Simulation summary

When SnCa3I8 (R-3m, no. 166) is calculated with r2SCAN+rVV10 shifted to the HSE06 gap, the E_onset (direct absorption, α = 1/μm) is 2.98 eV, the calculated absorption edge offset above Eg is 0.29 eV, the E_onset (direct absorption, α = 10/μm) is 3.45 eV, the α_dir(589 nm) is 0.00 per μm and the ideal solar cell efficiency for a 0.5 μm thick absorber with direct absorption only is 4.8 %. We ran r2SCAN shifted to the HSE06 gap on lead monoxide (P212121, no. 19) and found that its E_onset (direct absorption, α = 1/μm) is 2.96 eV, its calculated absorption edge offset above Eg is 0.18 eV, its E_onset (direct absorption, α = 10/μm) is 3.15 eV, its α_dir(589 nm) is 0.00 per μm and its ideal solar cell efficiency for a 0.5 μm thick absorber with direct absorption only is 4.7 %.